{"compound": "RaBr2 (radium dibromide)", "space_group": "P-62m", "method": "r²SCAN+rVV10", "density [g/cm³]": 5.96, "cohesive energy [eV/atom]": 4.05, "experiment": "RaBr2 (Pnma): density 5.79 g/cm³ (given as specific gravity)"}
{"compound": "RbGeBr3", "space_group": "Pna21", "method": "r²SCAN", "density [g/cm³]": 3.69, "energy above competing phases [meV/atom]": -12, "cohesive energy [eV/atom]": 2.92}
{"compound": "hexagonal CrAgCs2Cl6", "method": "r²SCAN+U", "density [g/cm³]": 3.78, "energy above competing phases [meV/atom]": -11}
{"compound": "DySI", "space_group": "Pmmn", "method": "r²SCAN", "density [g/cm³]": 4.96, "energy above competing phases [meV/atom]": -24, "experiment": "DySI (hexagonal): density 5.23 g/cm³ (X-ray density)"}
{"compound": "NbIn2RbSe6", "space_group": "P1", "method": "r²SCAN+rVV10", "density [g/cm³]": 4.75, "energy above competing phases [meV/atom]": 90, "cohesive energy [eV/atom]": 3.75}
{"compound": "NdOI", "space_group": "P4/nmm", "method": "GGA-PBE", "density [g/cm³]": 5.47, "energy above competing phases [meV/atom]": -172}
{"compound": "Li10Cr2N7", "space_group": "R-3", "method": "r²SCAN", "density [g/cm³]": 2.24, "energy above competing phases [meV/atom]": 136, "cohesive energy [eV/atom]": 3.62, "states at Fermi level [per eV per atom]": 0.22}
{"compound": "ScYSe3", "space_group": "Pnma", "method": "r²SCAN+rVV10", "density [g/cm³]": 5.14, "energy above competing phases [meV/atom]": 6, "cohesive energy [eV/atom]": 5.41}